Meep, on r²SCAN with the gap of G₀W₀@r²SCAN run on NiO2 (Pnma), gap: G0W0, wavelength: 365, period: 100, width: 30, height: 150 finished: wire-grid extinction ratio (ER) at λ = 365 nm = 40.1 dB, 365 nm transmittance as a wire-grid polarizer = 63 %
Meep, on PBEsol run on Al4LaNaSi4 (No. 164), gap: HSE06, wavelength: 365, period: 100, width: 30, height: 150 finished: wire-grid extinction ratio (ER) at λ = 365 nm = 43.1 dB, 365 nm transmittance as a wire-grid polarizer = 63 %